First-principles data

When Y2Co5P2 (P4/mmm) (ε_biax = -1.5% in the (001) plane) is calculated with GGA-PBEsol, the unit-cell edge length a is 3.778 angstrom, the c is 8.396 angstrom, the density is 7.405 g cm⁻³, the average nearest-neighbor distance is 2.337 angstrom, the shortest bond length from P to its first coordination sphere is 2.125 angstrom and the maximum first-shell bond length around phosphorus is 2.125 angstrom.

We ran HSE on SnSi4O9 (C2) and found that its unit-cell edge length a is 7.081 angstrom, its b is 11.11 angstrom, its c is 4.351 angstrom, its density is 3.987 g cm⁻³, its average nearest-neighbor distance is 1.674 angstrom and its angle between the a and c axes of the conventional cell is 114.1 degrees.

When GdCuSTe (R-3m) (-1% [0001] uniaxial strain) is calculated with GGA-PBEsol, the unit-cell edge length a is 4.393 angstrom, the c is 33.01 angstrom, the density is 6.871 g cm⁻³, the average nearest-neighbor distance is 2.643 angstrom, the shortest bond length from S to its first coordination sphere is 2.663 angstrom and the maximum first-shell bond length around sulfur is 2.796 angstrom.

When BaSrAg2Au2Sn2Se8 (P2) (ε_biax = -1% in the (001) plane) is calculated with HSE, the unit-cell edge length a is 6.944 angstrom, the b is 8.172 angstrom, the c is 8.169 angstrom, the density is 6.115 g cm⁻³, the average nearest-neighbor distance is 2.590 angstrom and the shortest bond length from Se to its first coordination sphere is 2.439 angstrom.

When Ta2Nb2SiC2 (R3m) (R3m order with 43% unlike pairs) is calculated with r²SCAN, the unit-cell edge length a is 3.115 angstrom, the c is 35.05 angstrom, the density is 10.14 g cm⁻³ and the average nearest-neighbor distance is 2.264 angstrom.

We ran r2SCAN+D3(BJ) on C7H3F2N (P21/m) (at 1 GPa) and found that its unit-cell edge length a is 3.566 angstrom, its b is 7.370 angstrom, its c is 10.41 angstrom, its density is 1.690 g cm⁻³, its average nearest-neighbor distance is 1.196 angstrom and its shortest bond length from N to its first coordination sphere is 1.156 angstrom.

When Mg2ScAs2 (P-3m1) is calculated with r2SCAN+D3(BJ), the unit-cell edge length a is 4.217 angstrom, the c is 6.611 angstrom, the density is 3.970 g cm⁻³, the average nearest-neighbor distance is 2.629 angstrom, the shortest bond length from Mg to its first coordination sphere is 2.566 angstrom and the maximum first-shell bond length around magnesium is 2.720 angstrom.

We ran GGA-PBEsol on Co2PtSiGe (Amm2) (at 6 GPa) and found that its unit-cell edge length a is 5.069 angstrom, its b is 3.403 angstrom, its c is 7.767 angstrom, its density is 10.26 g cm⁻³, its average nearest-neighbor distance is 2.344 angstrom and its shortest bond length from Co to its first coordination sphere is 2.286 angstrom.